Simulation summary

| Crystal | Theory | Remark | Transition-state Zr–C bond length for the bond being broken [angstrom] | ν‡ (magnitude of the imaginary frequency, fixed slab) [cm^-1] | Bader charge on the adsorbate in the transition state (net) [e] | ZPE correction to the forward barrier [eV] |
|---|---|---|---|---|---|---|
| reaction Zr(N(CH3)2)(Cp)* → Zr(N(CH3)2)* + (Cp)* on Si-terminated ZrSi2(021) (axes c < a < b) | rev-vdW-DF2 | the barrier may be too low, as DFT didn't follow the whole path; a much lower path may exist | 3.68 | 52 | 0.60 | -0.09 |